Simulation summary

crystal & space group & case & method & result \\
\hline
Ba2 S2 Si1 Te2 & P21/m & - & r²SCAN+rVV10 & elastic constant (C11) 52.8 GPa; elastic constant (C12) 19.3 GPa; elastic constant (C13) 21.7 GPa; elastic constant (C22) 64.6 GPa; elastic constant (C23) 19.1 GPa; elastic constant (C33) 56.0 GPa \\
Br1 Cl3 I2 Rb6 & C2/m & - & r²SCAN+rVV10 & mean Bader charge (Rb) 0.84 e; mean Bader charge (I) -0.81 e; mean Bader charge (Br) -0.84 e; mean Bader charge (Cl) -0.86 e \\
La1 Li1 Mg11 & C2/m & - & r2SCAN & permittivity at 633 nm (ε1) -21; permittivity at 633 nm (ε2) 17 \\
Ge3 La2 Rh4 Si1 & P-4m2 & - & r2SCAN & nearest neighbours (Rh–Ge) 2.46 Å; nearest neighbours (Rh–Si) 2.46 Å; nearest neighbours (La–Ge) 3.24 Å \\
I12 Mg1 Mn5 & C2/m & - & r²SCAN+U+rVV10 & net magnetic moment 0.28 μB per atom \\
Ag1 Ba1 O3 Y1 & P21/m & - & r²SCAN shifted to the HSE06 gap & refractive index at 589 nm (nearly perpendicular to the ab plane) 2.05; refractive index at 589 nm (along b) 2.12; refractive index at 589 nm (at 4° from a) 2.15 \\
In3 La8 & C2/m & - & r2SCAN & elastic constant (C11) 55.0 GPa; elastic constant (C12) 27.1 GPa; elastic constant (C13) 18.7 GPa; elastic constant (C22) 65.7 GPa; elastic constant (C23) 33.6 GPa; elastic constant (C33) 46.7 GPa \\
Co1 Ga3 Hf3 & C2/m & - & r2SCAN & sizes of spin moments (with spin-orbit coupling, Co) 0.91 μB \\
rock salt thulium monoarsenide & - & - & r2SCAN & interband ε2 (3 eV) 9.4; interband ε2 (5 eV) 10 \\
C13H13BrO3S & P-1 & - & r²SCAN+rVV10 shifted to the HSE06 gap & onset of direct absorption at 1 per μm 4.40 eV; computed onset above band gap 0.03 eV; onset of direct absorption at 10 per μm 4.47 eV; direct absorption at 589 nm 0.00 per μm; efficiency of an ideal solar cell 0.5 μm thick by direct absorption 0.0 % \\
Sr2MgBr6 & P21/c & - & HSE06 & computed least direct gap 5.61 eV; computed band gap with spin-orbit coupling 5.46 eV; computed least direct gap with spin-orbit coupling 5.46 eV \\
Ga1 Ge1 V4 & P4/mmm & - & r2SCAN & shear modulus 93.4 GPa; Young's modulus 227 GPa; Poisson ratio 0.21; density 6.91 g/cm³; hydrostatic bulk modulus 132 GPa; universal anisotropy index 0.27 \\
N2 Sc4 Sn1 Zn1 & P-6m2 & - & r2SCAN & field gradient Vzz (Zn) -10.1 ×10²¹ V/m²; field gradient's asymmetry (Zn) 0.00; quadrupole coupling size (Zn) 29.7 MHz; highest NQR line (Zn) 8.90 MHz; field gradient Vzz (Sn) -32.6 ×10²¹ V/m²; field gradient's asymmetry (Sn) 0.00 \\
Al1 Cd2 Na1 Se4 & I-42m & - & HSE06 & computed least direct gap 2.36 eV; computed band gap with spin-orbit coupling 2.29 eV \\
Mg4 Pd15 Ta1 & P4/mmm & - & r2SCAN & states at Fermi level with spin-orbit coupling 0.73 per eV per atom \\
C2 In1 Na1 O6 & R-3 & - & r2SCAN & electron density of states mass 1.9 m_e; effective density of conduction states at 300 K 6.8e+19 per cm³; distance to the next conduction band 1.73 eV; hole mass 4.8 m_e; hole density of states mass 27 m_e; effective density of valence states at 300 K 3.4e+21 per cm³ \\
Bi2 K3 Rb3 & P3m1 & - & r²SCAN+rVV10 & distance to the next valence band 0.01 eV \\
Ba3 Ca3 Mn2 N8 & P212121 & - & HSE06 & computed band gap 1.26 eV \\
Cr1 F6 Mg1 Na1 & P-31c & - & HSE06 & sizes of the largest moments within atomic spheres (Cr) 2.44 μB \\
Y2CoRu3 & R-3m & 99Ru Mössbauer spectrum & r2SCAN & isomer shift against Ru metal (Ru) 0.17 mm/s; quadrupole coupling (Ru) 0.29 mm/s; field gradient Vzz (Ru) 3.77 ×10²¹ V/m²; field gradient's asymmetry (Ru) 0.39 \\
Au1 Br4 Fe1 & P-42c & - & r²SCAN+U+rVV10 & volume 30.4 Å³ per atom \\
ZrVBr6 & P-31m & - & r²SCAN+U+rVV10 & mean spins with what they induce (V) 3 μB \\
Fe2 Mo1 Pt5 & Pbam & - & r2SCAN & formation energy -0.28 eV per atom \\
Ca2Nb3O8 & C2/m & - & r2SCAN & bulk over shear modulus 3.10; longitudinal sound speed 6.48 km/s; transverse sound speed 3.08 km/s; mean sound speed 3.46 km/s; Debye temperature 435 K; minimum lattice thermal conductivity 1.3 W/(m K) \\
Ba1 Pu1 S3 & Pnma & - & r²SCAN+rVV10 & volume 27.5 Å³ per atom \\
Co2 Pt2 Zr7 & Imm2 & - & r2SCAN & formation energy -0.47 eV per atom \\
Be2SnGeAs4 & I-4 & - & r2SCAN & electrons per atom (filled shells, As 4s) 1.4; band centre from the valence band top (filled shells, As 4s) -11.13 eV; electrons per atom (filled shells, As 4p) 3.5; band centre from the valence band top (filled shells, As 4p) -3.15 eV \\
Sc2Sn3 & Fdd2 & 119Sn Mössbauer spectrum & r2SCAN & mean isomer shift against CaSnO3 or SnO2 2.17 mm/s \\
Ta1 Te3 & P21/m & - & r²SCAN+rVV10 & resistivity times mean free path along worst axis 152 ×10⁻¹⁶ Ω m² \\
Rb2HfBrCl5 & I4mm & - & r²SCAN+rVV10 shifted to the HSE06 gap & onset of direct absorption at 1 per μm 4.91 eV; computed onset above band gap 0.01 eV; onset of direct absorption at 10 per μm 5.27 eV; direct absorption at 589 nm 0.00 per μm; efficiency of an ideal solar cell 0.5 μm thick by direct absorption 0.0 % \\
V2WRu & Fm-3m & - & r2SCAN & mean Bader charge (V) 0.96 e; mean Bader charge (W) -0.63 e; mean Bader charge (Ru) -1.28 e \\
Co1 Fe1 Ir3 & R3m & - & r2SCAN & volume 13.3 Å³ per atom \\